## Si: silicon with 2 Si removed, in charge state +1, structure 17d414
PBEsol results
net change in energy since the start: -1.22 eV